Simulation summary

Q: What does CAM-B3LYP give for vanadium on the Sr site in strontium tungstate (space group C2/c) (1 in 4) (remark: doubtful)?
A: The calculated widest gap near the Fermi level is 6.351 eV.

Task: estimate the LDA result for InSbTe4 (space group C2/m).
Answer: formation energy -0.13 eV/atom

Task: estimate the PBEsol result for MgTl2SiTe4 (space group I-42m).
Answer: lattice constant a 8.343 Å and lattice constant c 6.922 Å

Q: What does r2SCAN+D3(BJ)-ATM give for Ca2MgSe3 (space group Immm)?
A: The calculated band gap is 2.72 eV.

Q: What does LDA give for the (100) surface of CrPd2Au6 (space group C2/m) (11.5 Å film) (remark: not the ground state)?
A: The magnetic moment is 0.46 μB/atom.

Task: estimate the LDA result for Te_Sb (site 2 of 2) in GaAl3P2Sb2 (space group Cm) (1 in 12) (remark: doubtful: it includes the strain energy of another functional's geometry).
Answer: substitution energy 0.02 eV

Q: What does r2SCAN give for Bi_Ge in Sr3HfGe2O9 (space group P-3m1) (1 in 6)?
A: The net spin moment of the cell is 0.926 μB and the largest spin moment on one atom is 0.157 μB.

Task: estimate the PBEsol result for MgInBr3(001) (space group Pnma) (7.6 Å film).
Answer: calculated smallest direct gap 3.319 eV

Task: estimate the OFR2 result for SrCaF2 (space group R-3m) (remark: doubtful: it includes the strain energy of another functional's geometry).
Answer: formation energy -2.88 eV/atom

Q: What does PET-OMat-S+D3(BJ) (machine-learned potential) give for MgAlGaSe2Te2 (space group C2)?
A: The volume is 28.1 Å³/atom.

Q: What does PET-OMat-S (machine-learned potential) give for SrMgHfZrSb4 (space group P-1)?
A: The formation energy is -0.53 eV/atom.

Q: What does HSE06 give for a neutral Ar interstitial in Tl2ZrSe3 (space group P21/m) (24-atom cell, from the pure elements)?
A: The formation energy is 2.00 eV.

Task: estimate the r2SCAN result for the (110) surface of Ta8Ni (space group I4/mmm) (20.2 Å film).
Answer: density of states within about 0.2 eV of the Fermi level 0.974 states/eV per atom

Task: estimate the r2SCAN result for Pt_Ni (next to 4 Ir and 8 Ni) in IrNi6Cu (space group P4/mmm) (1 in 24) (remark: doubtful: it includes the strain energy of another functional's geometry).
Answer: substitution energy 0.10 eV

Task: estimate the BEEF-vdW result for a (10-10) film of Sc3Pt2Ga3 (about 12 Å thick (on the ordered crystal's own axes), with Ni for the outermost Pt).
Answer: density of states within about 0.2 eV of the Fermi level 0.673 states/eV per atom

Task: estimate the PBEsol result for the (110) surface of IrCo2Al (space group P4/mmm) (7.4 Å film).
Answer: work function 5.02 eV

Task: estimate the r2SCAN result for Zn substituting for Co in Co2FeAl (space group Fm-3m) (1 in 16).
Answer: substitution energy 0.98 eV

Task: estimate the r2SCAN result for Ti_Sn in rock-salt tin telluride (1 in 16).
Answer: lattice constant a 6.336 Å, mean distance from the doped site to its 6 nearest neighbours 3.006 Å and change in volume per atom -1.625 %

Q: What does r2SCAN+rVV10 give for Ba4MnCuSi6 (space group Fmm2) (remark: not the ground state)?
A: The density of states within about 0.4 eV of the Fermi level is 0.428 states/eV per atom, the spin polarisation near the Fermi level is -23.95 %, the largest spin moment on one atom is 4.028 μB and the energy of mixing from Ba2CuSi3 and Ba2MnSi3 in the Fmmm structure is 7.231 meV/atom.

Q: What does r2SCAN give for Nb6MoRu(100) (space group I4/mmm) (4.5 Å film)?
A: The mean distance to the nearest neighbour is 2.604 Å, the distance between the film's outermost nuclei is 2.246 Å and the shortest distance between two atoms is 2.540 Å.

Q: What does HSE06 give for an atomically thin sheet of scandium iodide?
A: The lattice constant a is 7.307 Å and the height between the outermost atoms is 3.340 Å.

Task: estimate the PBEsol result for N_O (5-fold site) in Rb2Sb2Al2O7 (space group P-3m1) (1 in 14).
Answer: net spin moment of the cell 1 μB and largest spin moment on one atom 0.511 μB

Q: What does PBEsol give for La2Rh4AlGe3 (space group P-4m2)?
A: The density of states within about 0.4 eV of the Fermi level is 0.637 states/eV per atom.

Q: What does r2SCAN+rVV10 give for a neutral Te vacancy in PtSeTe (space group P3m1) (27-atom cell)?
A: The density of states within about 0.4 eV of the Fermi level is 0.373 states/eV per atom.